Simulation summary

Crystal  Symmetry  Functional  Volume [Å³/atom]
Zr7NbPd2  Amm2  r2SCAN meta-GGA  20.6
ZrCuGeSi  P4/nmm  DFT (PBEsol)  15.6
LuCuO2  P63/mmc  r2SCAN meta-GGA  14.5
NaIrS2  R-3m  PET-MAD-S 1.6+D3(BJ) (machine-learned potential)  17.3
NaAuS2  Pmmm  DFT-LDA  21.1
SnGeSi4  I-4m2  WC  22.6
HfMoSe3Te  P3m1  vdW-DF-cx  23.2
TaAgAl2  P4/mmm  PET-OMat-S (machine-learned potential)  16.8